Q: What does r2SCAN give for Cd2 Mg3 O5 (R-3m)?
A: The V/N is 10.8 Å^3/atom.

Task: estimate the PET-MAD-S 1.6 (machine-learned potential) result for Al3 As8 In5 (R3m).
Answer: V/N 26.3 Å^3/atom

Task: estimate the vdW-DF-cx+SOC result for TiNbS3Se (Cm).
Answer: density of states N(E) averaged over approximately EF ± 0.2 eV 0.469 states/eV per atom

Q: What does TPSS give for Al5 Cu1 Pt4 (P4/m)?
A: The density of states N(E) averaged over approximately EF ± 0.2 eV is 0.315 states/eV per atom.

Q: What does WC give for Ti3MoRu2 (P4/mmm)?
A: The density of states N(E) averaged over approximately EF ± 0.2 eV is 0.696 states/eV per atom.

Q: What does HSE06 give for As4 Au2 Ba3 Cd2 (P-3m1) (remark: without LO-TO splitting)?
A: The highest Γ-point phonon frequency is 169 1/cm.

Task: estimate the HSE06 result for Zr2Cd (P63/mmc).
Answer: density of states N(E) averaged over approximately EF ± 0.2 eV 1.123 states/eV per atom

Q: What does PBEsol give for Al5 Mo1 Ti2 (Pmm2)?
A: The bulk resistivity at room temperature is 51.0 micro-ohm cm.

Task: estimate the TASK result for Cl1 F1 Rb1 (I4/mmm) (remark: doubtful).
Answer: directionally averaged hole effective mass (harmonic mean) 5.063 mₑ

Task: estimate the BEEF-vdW result for Pt5 Ru1 (C2/m).
Answer: enthalpy of formation 0.02 eV per atom

Task: estimate the LDA result for Cl6 Rb2 Se1 (Fm-3m).
Answer: lowest q = 0 optical phonon frequency ν_opt (minus sign if imaginary) 48.68 1/cm, mean electronic dielectric constant ε∞ 4.095, direction-averaged n(0) 2.024 and extraordinary minus ordinary refractive index 0.000

Task: estimate the PBEsol result for Cl1 La1 Se1 (F-43m).
Answer: enthalpy of formation -2.18 eV per atom

Q: What does EAM (force field) give for Mo1 Ta2 W2 (I4mm) (+3% axial strain in the [100] direction)?
A: The V/N is 16.7 Å^3/atom.

Q: What does PET-OMAD-S (machine-learned potential) give for Ga2 S1 Te2 (Imm2)?
A: The Hill-averaged shear modulus GH is 17.84 GPa, the VRH Young's modulus is 43.22 GPa, the Voigt-Reuss-Hill Poisson ratio ν_VRH is 0.211, the longitudinal sound speed in the polycrystalline material is 3.086 km s⁻¹, the speed of sound (shear waves, polycrystal) is 1.867 km s⁻¹ and the elastic Debye temperature θD is 203.1 K.

Task: estimate the PBEsol result for Cu1 Ir1 Mg4 (P4/mmm).
Answer: lowest q = 0 optical phonon frequency ν_opt (minus sign if imaginary) 95.59 1/cm, e-ph resistivity at 300 K (I ∥ ab) 6.390 micro-ohm cm, 300 K lattice-scattering resistivity along c 6.460 micro-ohm cm, λ 0.191 and mean free path of electrons at 300 K 23.23 nm

Task: estimate the HSE06 result for Cu1 Ga2 Rh3 (P-3m1).
Answer: calculated electronic band gap 0.00 eV

Q: What does PBEsol give for Au3 Si1 Y2 (R-3m)?
A: The ρλ perpendicular to the c-axis is 16.80 10⁻¹⁶ Ω m², the product of resistivity and electron mean free path along the c direction is 10.66 10⁻¹⁶ Ω m², the Voigt-Reuss-Hill Poisson ratio ν_VRH is 0.338, the longitudinal sound speed in the polycrystalline material is 3.965 km s⁻¹, the speed of sound (shear waves, polycrystal) is 1.963 km s⁻¹ and the elastic Debye temperature θD is 244.2 K.

Q: What does HSE06 give for Cu3 Ir2 Pt1 (P-6m2)?
A: The lowest q = 0 optical phonon frequency ν_opt (minus sign if imaginary) is 38.99 1/cm.

Task: estimate the PBEsol result for Hf3 Ru1 Zn2 (P4/mmm).
Answer: V/N 17.0 Å^3/atom

Task: estimate the AM05 result for La1 Sc1 Se2 (R-3m) (remark: doubtful: it includes the strain energy of another functional's geometry).
Answer: enthalpy of formation -1.83 eV per atom

Q: What does M06-SX give for Al3 As2 N1 (I-4m2) (+0.75% axial strain in the [110] direction)?
A: The calculated direct gap Eg,dir is 1.219 eV.

Task: estimate the HSE06 result for Ba1 Ge2 Mg4 Si1 (P4/mmm).
Answer: calculated electronic band gap 0.00 eV

Task: estimate the PBEsol result for Al4 B1 N1 P4 (R3m) (remark: without LO-TO splitting).
Answer: highest Γ-point phonon frequency 709 1/cm

Q: What does PBEsol give for Be1 Cd1 S2 Se3 Te1 Zn4 (P1)?
A: The static εr is 10.3.

Q: What does HSE06 give for Ag1 As1 Cu2 O4 (I-42m) (remark: doubtful: it relaxed to a cell whose proportions differ from the given one's by over 8%)?
A: The enthalpy of formation is -0.73 eV per atom.

Q: What does r2SCAN give for K2TeS3 (Cc)?
A: The speed of sound (shear waves, polycrystal) is 1.812 km s⁻¹ and the elastic Debye temperature θD is 189.8 K.

Task: estimate the LDA result for B5 In1 P6 (R3).
Answer: V/N 13.2 Å^3/atom

Q: What does HSE06 give for La2Ag2O5 (C2/m) (at 2 GPa)?
A: The calculated electronic band gap is 0.00 eV.

Task: estimate the PBEsol on HSE06 bands+SOC result for BeO (beryllia) (P42/mnm) (-0.5% axial strain in the [001] direction).
Answer: directionally averaged electron mobility at 300 K 431.5 cm² V⁻¹ s⁻¹, electron mobility parallel to the applied stress at 300 K 480.9 cm² V⁻¹ s⁻¹ and average electron mobility perpendicular to the stress at 300 K 406.8 cm² V⁻¹ s⁻¹

Q: What does optB88-vdW give for Sc3Pt2Au (P4/mmm) (remark: doubtful: it includes the strain energy of another functional's geometry)?
A: The enthalpy of formation is -1.17 eV per atom.

Q: What does PBEsol give for Al4 As3 N1 (Amm2) ((010)-plane biaxial strain: +3%) (remark: doubtful: the average over energy may be far from the value at the Fermi level itself, and can even change the other way)?
A: The density of states N(E) averaged over approximately EF ± 0.2 eV is 0.150 states/eV per atom.

Task: estimate the r2SCANh result for Hg5 Mg1 S2 Te4 (P3m1) (remark: doubtful: the k-mesh, or the interpolation on it, may be too coarse).
Answer: calculated direct gap Eg,dir 0.226 eV